Simulation summary

## MgSiO3 (C2/m)
GGA-PBE results
energy of formation: -2.57 eV per atom
measured: MgSiO3 (enstatite, Pbca): formation enthalpy -1550 kJ/mol, or -3.2129 eV/atom (298 K)

## ordered MnNiSe0.5S0.5Te (P3m1), 2/2 SL
SevenNet-l3i5 (machine-learned potential) results
energy of formation: -0.17 eV per atom

## Hf3Ta3Ti2 (Pmma), 2/2 SL
GGA-PBE results
energy of formation: 0.13 eV per atom

## ScVGaAs (Pmn21)
r²SCAN results
remark: doubtful: it includes the strain energy of another functional's geometry
energy of formation: -0.57 eV per atom

## Cu2In5Sn (P4mm)
r²SCAN results
energy of formation: 0.08 eV per atom

## ThGeTe (I4/mmm)
GGA-PBEsol results
energy of formation: -1.03 eV per atom

## LaCo2Ge2 (I4/mmm)
LDA results
remark: doubtful: it includes the strain energy of another functional's geometry
energy of formation: -0.63 eV per atom

## ordered ScTa0.5Nb0.5RuFe (P4mm), 1/1 SL
r²SCAN results
remark: doubtful: it includes the strain energy of another functional's geometry
energy of formation: -0.31 eV per atom

## RhNiCu (Imm2)
GGA-PBEsol results
energy of formation: 0.09 eV per atom

## ordered NiSi0.25Ge0.75 (Pm)
SCAN results
remark: doubtful: it includes the strain energy of another functional's geometry
energy of formation: -0.39 eV per atom

## NiCoSi (Pnma)
GGA-PBEsol results
energy of formation: -0.59 eV per atom

## ordered Mg0.25Cd0.25Zn0.5S0.75Te0.25 (Pmm2), 1/1 SL
PET-MAD-S 1.6+D3(BJ) (machine-learned potential) results
energy of formation: -1.02 eV per atom